FeAl2O4 (iron aluminate) (Fd-3m) / GGA-PBEsol / largest atomic spin magnetic moment: 3.104 μ_B
PtNiSi2 (Pmc2_1) / GGA-PBEsol / DOS within ~0.2 eV of EF: 0.232 states/eV per atom